Calculated properties

* a 6-atom Pt cluster on bare TiN(111), ending in Ti, unreacted with the surface: DFT (PBEsol) (remark: the same calculation in r2SCAN+rVV10 missed its lab check; a larger cell may hold a lower, longer shape; the slab's magnetism may be an artefact) energy of the heaped or upright form less the flat-lying form 2.73 eV
* cluster of 6 Co atoms on the clean Ta termination of θ-TaN(0001), no reaction with the surface: RPBE (remark: the same calculation in r2SCAN+rVV10 missed its lab check) energy of the heaped or upright form less the flat-lying form 1.61 eV
* a 5-atom Ni cluster on α-cristobalite SiO2(101) with 4.9 F per nm², unreacted with the surface: r2SCAN+rVV10 (remark: this method missed its lab check; a lower flat form between the capping groups may have been missed) energy of the heaped or upright form less the flat-lying form -1.44 eV
* Sb5 cluster on H-terminated Si(111) (one H per top Si atom), no reaction with the surface: r2SCAN+rVV10 (remark: this method missed its lab check; rests on an intact structure that is metastable against reacting with the surface) energy of the heaped or upright form less the flat-lying form -0.97 eV
* Ru(0001)-supported Bi4 cluster, no reaction with the surface: RPBE (remark: the same calculation in r2SCAN+rVV10 missed its lab check; a larger cell may hold a lower, longer shape) energy of the heaped or upright form less the flat-lying form 3.07 eV
* Ti_2 cluster on monolayer MoS2, no reaction with the surface: HSE06+D3(BJ)//r2SCAN+rVV10 (remark: the same calculation in r2SCAN+rVV10 missed its lab check; rests on an intact structure that is metastable against reacting with the surface) energy of the heaped or upright form less the flat-lying form 1.95 eV
* cluster of 3 Al atoms on the bare GaAs(110) surface, no reaction with the surface: DFT (PBEsol) (remark: the same calculation in r2SCAN+rVV10 missed its lab check; may include a change of the surface itself; an atom lies within the surface; the flat form isn't level) energy of the heaped or upright form less the flat-lying form 0.55 eV
* Pt_4 cluster on monolayer WS2, no reaction with the surface: rev-vdW-DF2 (remark: the same calculation in r2SCAN+rVV10 missed its lab check) energy of the heaped or upright form less the flat-lying form -1.45 eV
* Mo_2 cluster on monolayer WSe2, no reaction with the surface: r2SCAN+rVV10 (remark: this method missed its lab check; rests on an intact structure that is metastable against reacting with the surface) energy of the heaped or upright form less the flat-lying form 0.11 eV
* Cu(111)-supported Ti6 cluster, no reaction with the surface: DFT (PBEsol) (remark: the same calculation in r2SCAN+rVV10 missed its lab check; a larger cell may hold a lower, longer shape; its magnetic state differs between methods) energy of the heaped or upright form less the flat-lying form 0.43 eV
* a 4-atom Ag cluster on hydroxylated α-Al2O3(0001), with 15.3 bridging OH per nm², unreacted with the surface: rev-vdW-DF2 (remark: the same calculation in r2SCAN+rVV10 missed its lab check; the flat form isn't level) energy of the heaped or upright form less the flat-lying form -0.18 eV
* a 6-atom Ta cluster on graphene, unreacted with the surface: DFT (PBEsol) (remark: the same calculation in r2SCAN+rVV10 missed its lab check; the program warned about an electronic state) energy of the heaped or upright form less the flat-lying form -2.91 eV